Computed values

According to PBE+D4, a rubidium dopant on a potassium site in KNaMg2F6 (space group P4/mmm) (1 in 4) has a ΔE_sub of 0.2 eV.

At the GGA-PBE level, a cadmium dopant on a sodium site (site 4 of 6) in Na3WN3 (space group Cc) (1 in 12) shows a ΔE_sub of 1.8 eV.